Computed values

Compound, System, Theory, Remark, Stable charge across the gap of GaN [e]
O_N near the Si3N4/GaN polar-face interfaces, "Si3N4/GaN interface 1, gallium-polar (0001) orientation of the GaN, 3.9 Å into the GaN", TASK, one site in one model; shallow levels aren't counted, 1